Calculated properties

- hydroxylated anatase TiO2(001), with 4.7 terminal OH per nm², S atom (bonded to H and C, and to Ti of the surface) of intact adsorbed MeSH, coverage 0.78 per nm²: r2SCAN+rVV10 (remark: the real surface's full reconstruction is left out) bond length S-H 1.34 Å, bond length S-C 1.81 Å, bond length S-Ti (to the surface) 2.71 Å, height above the adsorbate-free surface's top heavy atom 1.1 Å